MgTl2Cl4(1 1 0) surface [C2/m], 10.8 Å thin film / HISS / ionisation energy 7.14 eV
TiSnPtS6 [Cm], 2D slab, 1-layer / optB86b-vdW / ionisation energy 6.26 eV
Ta2SnO6(0 1 0) surface [C2/m], 7.7 Å thin film / HISS / ionisation energy 6.53 eV
BaCoTaO5(1 1 0) surface [C2/c], 10.6 Å thin film / HSE03 / ionisation energy 5.62 eV
Hf3S2SeTe3 [R3], 2D slab, 4 monolayers / r2SCAN meta-GGA / ionisation energy 4.83 eV
SrCaZnAs2(1 0 0) surface [Cmc21], 8.5 Å thin film / r2SCAN meta-GGA / ionisation energy 3.82 eV
CsCdTlCl6 [P312], (11-20) surface, 13.6 Å film / HISS / ionisation energy 8.75 eV
TlGeI3 [Pnma], (010) surface, 4.3 Å film / DFT (PBEsol) / ionisation energy 5.84 eV
CdSn4Te5(1 1 0) surface [I4], 13.9 Å thin film / r2SCAN meta-GGA / ionisation energy 4.29 eV
CdHfF6 [Fm-3m], (001) surface, 4.2 Å film / r2SCAN meta-GGA / ionisation energy 9.50 eV
yttrium bromide, neutral vacant yttrium site in a sheet, supercell size: 32 atoms / HSE06 hybrid DFT / ionisation energy 7.98 eV
Sc4S5Se [C2/m], (010) surface, 3.7 Å film / DFT (PBEsol) / ionisation energy 6.05 eV
LiZrRhPb(1 1 0) surface [F-43m], 6.9 Å thin film / HISS+SOC / ionisation energy 3.27 eV
GaTaO4 [C2/m], (100) surface, 12.0 Å film / HSE06 hybrid DFT / ionisation energy 5.63 eV
MgTiN2(11-20) surface [R-3m], 13.5 Å thin film / r2SCAN meta-GGA / ionisation energy 4.15 eV
SrAuP(0 0 1) surface [P213], 9.8 Å thin film / HLE16 / ionisation energy 4.62 eV
InI2, (001) film, about 11 Å thick / r2SCAN meta-GGA / ionisation energy 6.22 eV
lead zirconate(1 1 0) surface [P21/c], 8.7 Å thin film / MS-PBEl / ionisation energy 4.86 eV
Sn3Ge2Si(0 1 0) surface [Cm], 6.4-Å-thick slab passivated with hydrogen / HSE06 hybrid DFT (remark: doubtful: this k-mesh is coarse for a metal) / ionisation energy 5.06 eV
GdZnPO(11-20) surface [R-3m], 7.8 Å thin film / HSE06 hybrid DFT / ionisation energy 4.44 eV
ScVO3(0 0 1) surface [Pnma], 7.5 Å thin film / HSE06 hybrid DFT / ionisation energy 5.42 eV
Cs2SiH2F4(0 1 0) surface [C2/m], 11.8 Å thin film / DFT (PBEsol) / ionisation energy 5.60 eV
BiIn3Se6 [P21/m], (010) surface, 6.2 Å film / r2SCAN+rVV10 / ionisation energy 5.48 eV
LiBi3O4At2(1 1 0) surface [Amm2], 7.9 Å thin film / HISS / ionisation energy 4.99 eV